Calculated properties

We ran TASK on r2SCAN geometries on SnO$_2$ (P42/mnm) doped on the Sn site at an atomic ratio Ti/(Ti+Sn) of 6.25% (1.7×10²¹ cm⁻³) (periodically doped with neutral impurities, r2SCAN cell parameters from before doping, excluding SOC) (remark: not checked against measurements) and found that its mean energy of the second-lowest Ti d level in the conduction band (above the valence band edge) is 3.81 eV, its bottom of the second-lowest Ti d level in the conduction band (above the valence band edge) is 3.74 eV, its top of the second-lowest Ti d level in the conduction band (above the valence band edge) is 3.88 eV, its filling of the second-lowest Ti d level in the conduction band is 0.0 % and its share on Ti of the second-lowest Ti d level in the conduction band is 83 %.
We ran TASK on r2SCAN geometries on InGaZnO4 (R3m) with Ti on 4% of the Ga sites (4.9×10²⁰ cm⁻³) (crystal with Ga and Zn in separate layers, periodic array of neutral dopants, at the undoped r2SCAN lattice, no spin-orbit coupling) (remark: not checked against measurements) and found that its mean energy of the second-lowest Ti d level in the conduction band (above the valence band edge) is 4.10 eV, its bottom of the second-lowest Ti d level in the conduction band (above the valence band edge) is 3.99 eV, its top of the second-lowest Ti d level in the conduction band (above the valence band edge) is 4.35 eV, its filling of the second-lowest Ti d level in the conduction band is 0.0 % and its share on Ti of the second-lowest Ti d level in the conduction band is 67 %.